First-principles data

rev-vdW-DF2 gives the reaction BBB* → B2* + B* on Ru(10-15) (remark: this method missed its lab check) an intrinsic activation energy of the surface step, from the adsorbed reactant of 0.63 eV.
RPBE//rev-vdW-DF2 predicts that the reaction BH3* → BH2* + H* on Mo(110) precovered with 5.3 Cl per nm² (1.12 nm² cell) has an intrinsic activation energy of the surface step, from the adsorbed reactant of 0.19 eV and a transition-state destabilisation relative to the clean surface, both energies referenced to the gas (positive = less stable) of 0.55 eV.